{"formula": "hexagonal NiBa", "sg": "P63/mmc", "case": "on the lattice of BaPt", "xc": "PBEsol", "remark": "without LO-TO splitting", "highest phonon wavenumber at q = 0 (without LO–TO splitting) [cm⁻¹]": 110}